Simulation summary

Task: estimate the r²SCAN result for Ti on Ni's site in NiSi2 (Fm-3m) (remark: not checked against measurements; the real crystal may never be dilute in its defects; only metastable, as the same atoms are lower as a pair).
Answer: defect formation energy relative to the lowest-energy Ti site at the Si-rich limit where a native defect becomes spontaneous 0.18 eV